Simulation summary

[r2SCAN] Cu₅AgZn₂ [Amm2]: intensity reflection coefficient at 450 nm = 63 %, intensity reflection coefficient at 550 nm = 79 %, intensity reflection coefficient at 633 nm = 87 %, intensity reflection coefficient at 650 nm = 88 %
[r²SCAN+U] Zr11VO24 [P1]: K0 = 204 GPa
[r2SCAN] Y₂PtCu [Pmn2₁]: distance between the nearest platinum and copper atoms = 2.73 angstrom, distance between the nearest yttrium and copper atoms = 2.90 angstrom
[r2SCAN] CuSc₂SeS₃ [R3̄m]: intensity reflection coefficient at 450 nm = 32 %, intensity reflection coefficient at 550 nm = 21 %, intensity reflection coefficient at 633 nm = 15 %, intensity reflection coefficient at 650 nm = 14 %